Task: estimate the HSEsol result for SnCd$_4$Mg$_{11}$Te$_{16}$ (I-42m).
Answer: calculated band gap with spin-orbit coupling 1.49 eV, density 4.39 g/cm³ and energy above competing phases 35 meV/atom

Task: estimate the r2SCAN result for FeSr$_2$O$_3$ (Immm).
Answer: density 5.18 g/cm³, energy above competing phases 36 meV/atom and cohesive energy 5.29 eV/atom

Task: estimate the r2SCAN+rVV10 result for In$_{31}$PtTe$_{16}$Se$_{32}$(001) (Cm).
Answer: surface energy 0.49 J/m2

Task: estimate the r2SCAN+rVV10 result for Ca$_4$Sb$_2$S(211) (I-42d).
Answer: surface energy 0.78 J/m2

Q: What does r2SCAN give for UCo3 (R-3m)?
A: The formation energy is -0.06 eV/atom.

Q: What does HSE06 give for Sn$_2$HfO$_6$ (Pnnm)?
A: The calculated least direct gap is 3.70 eV and the calculated band gap with spin-orbit coupling is 3.71 eV.

Q: What does HSE06 give for CuGd$_2$TlSe$_4$ (Cmcm)?
A: The calculated band gap is 1.49 eV.

Q: What does r2SCAN+rVV10 give for cubic pyrochlore Nb$_2$Cd$_2$O$_7$?
A: The density is 6.24 g/cm³, the energy above competing phases is 12 meV/atom and the cohesive energy is 5.66 eV/atom.
As measured, it has a density of 6.28 g/cm³ (cubic, 298 K).